CH3CCHCCH2* → CH2CCHC* + CH3* on Co/Si-terminated CoSi2(110) by harmonic transition-state theory on optB88-vdW//rev-vdW-DF2 (remark: the same calculation in rev-vdW-DF2 missed its lab check on barriers) => base-10 logarithm of the forward reaction rate constant in s⁻¹ at 200 °C -4.2, base-10 logarithm of the forward reaction rate constant in s⁻¹ at 300 °C -1.2, base-10 logarithm of the forward reaction rate constant in s⁻¹ at 400 °C 1.0, log10 of the reverse rate constant in s⁻¹ at 300 °C, per site at unit coverages 5.0
SiH3SiH2 on Si-terminated NbSi2(10-12) with 7.8 preadsorbed CH3O per nm², cell cross-section 1.53 nm^2 by optB88-vdW//rev-vdW-DF2 (remark: the same calculation in rev-vdW-DF2 missed its lab check on clean surfaces; the surface itself rearranges; an adsorbed state may be short-lived) => formation energy ΔEf with respect to gaseous SiH4 and H2 0.61 eV
Hf0.5Zr0.5O2/SiO2 (IL)/Si(001), O atom (bonded to 3 Zr at 2.04 to 2.48 Å; 2.4 Å from the defect's centre; 3.7 Å into the amorphous Hf0.5Zr0.5O2 from the SiO2/Hf0.5Zr0.5O2 interface nearest the channel's lower face) at an O vacancy (charge 0; 2.8 Å into the amorphous Hf0.5Zr0.5O2 from the SiO2/Hf0.5Zr0.5O2 interface nearest the channel's lower face) in a stack by PBEsol ΔSCF on HSE06 geometries (remark: atoms' shifts narrowly missed their lab check; one small model of the interface; a final state kept from drawing electrons into an empty level; includes this model's interface dipole) => ΔBE of O 1s (reference: mean line inside the a-SiO2 on top of the channel, defect absent) -1.66 eV, ground-state part of the O 1s core-level binding-energy shift vs. the average line in defect-free a-SiO2 on the channel's upper face 0.05 eV, final-state (screening) part of the O 1s shift relative to the mean line inside the amorphous SiO2 on the channel's upper face without the defect -1.71 eV
polar orthorhombic (Pca21) Hf0.5Zr0.5O2 with Zn on 3.12% of the cation sites and compensating vacancies on 1.56% of the O sites, (111) film, 0% biaxial strain, Zr16Hf15ZnO63 SQS cell, homogeneous polarization switching via the tetragonal phase by r2SCAN+rVV10 => mean displacement of the anion sublattice relative to the cation sublattice 0.534 Å, effective charge of an anion over its travel -1.96 e
bare α-MoO3(010), ligand transfer O* + GeF4 → O-GeF3* + F*, which hands F to a top Mo atom (originally bonded to 6 O), 1.29 nm² cell by transition-state theory on RPBE//r2SCAN+rVV10 (remark: not checked against measurements; the slab may be too thin) => log10 of the reaction rate per free site (s⁻¹) from the gas at 1 Torr and 150 °C -17.7, log10 of the reaction rate per free site (s⁻¹) from the gas at 1 Torr and 250 °C -14.2, log10 of the reaction rate per free site (s⁻¹) from the gas at 1 Torr and 350 °C -11.8
gaseous CuCl(NMe3)⁻, doublet, in loosely held pieces, anion of: chloro(trimethylamine)copper by ωB97X-D3(BJ) (remark: the ion is at best metastable) => distance between Cu and Cl 2.221 Å, distance between Cu and N 4.900 Å
the gas-phase insertion Ru(CH3)Cp(CO)2 + SiF2 → Ru(SiF2CH3)Cp(CO)2 by transition-state theory with Eckart tunneling on PBE0-D3(BJ)//ωB97X-D3(BJ) (remark: the same calculation in ωB97M-V missed its lab check on rates; one step's saddle wasn't found in DFT; may be far slower at low pressure) => log10 of the high-pressure-limit rate constant (cm³ molecule⁻¹ s⁻¹) at 100 °C -23.8, log10 of the high-pressure-limit rate constant (cm³ molecule⁻¹ s⁻¹) at 200 °C -21.9, log10 of the high-pressure-limit rate constant (cm³ molecule⁻¹ s⁻¹) at 300 °C -20.6, log10 of the high-pressure-limit rate constant (cm³ molecule⁻¹ s⁻¹) at 400 °C -19.7
β-Ga2O3 (C2/m), In on Ga's site next to a vacancy of Ga, charge -2, spin 1/2, on the Ga site with 4 O at a mean 1.84 Å and the Ga site with 6 O at a mean 2.00 Å, about Cs symmetry, nucleus: Ga with 4 O at 1.83 to 1.87 Å, 4.29 Å from the atom with the most spin by r2SCAN on HSE06 geometries (remark: the isotropic part lacks core polarization; in a test radical the isotropic part was over 25% off the all-electron value) => gallium-69 contact hyperfine constant -5.87 MHz, anisotropic part (A∥ − a_iso)/2 of the ⁶⁹Ga hyperfine interaction 0.42 MHz
bond scission in adsorbed SiH2CH3 yielding SiHCH3* + H* on the Ni/Si termination of NiSi(010) (Miller indices for b < a < c) by optB88-vdW//rev-vdW-DF2 (remark: not checked against measurements; a bond is so stretched that an adsorbate may be little more than its pieces) => reaction energy relative to isolated adsorbed species, without coadsorbate interactions -0.62 eV
Mg diffusion along the coincidence interface of Mo(001) with TiN(001), commensurate 8:9 interface supercell, rotated 45°, TiN strained -0.7%/-0.7% by DFT-r2SCAN (remark: this method missed its lab check; an idealized interface) => activation energy Q for diffusion parallel to [010], incl. any defect formation 2.25 eV, activation energy Q for diffusion parallel to [-100], incl. any defect formation 2.25 eV, activation energy difference relative to bulk diffusion, along the easiest direction -2.06 eV, lowest grain-boundary diffusion activation energy relative to bulk, including the segregation energy -2.84 eV
bare (110)-oriented tungsten surface, C atom (bonded to O and Co, and to 3 W of the surface; one of 2 alike) of intact adsorbed CoCp(CO)2, adsorption density 0.88 nm⁻² by PBEsol ΔSCF on r2SCAN+rVV10 geometries (remark: not checked against measurements; at best metastable, as a reacted form is lower) => vacuum-referenced C 1s binding-energy shift ΔEb (adsorbate-free work function φ added) from C attached to O and Co in gaseous (η⁵-C₅H₅)Co(CO)₂ -3.08 eV
ZnO (zinc oxide), V_Zn-Ag_Zn associate, charge 0, spin 1/2, about Cs symmetry, nucleus: Ag with 4 O at 1.89 to 2.29 Å, part of the defect, 4.58 Å from the atom with the most spin by PBEsol on HSE06 geometries (remark: not a gapped ground state in this method) => Voronoi spin population of the atom -0.003 electrons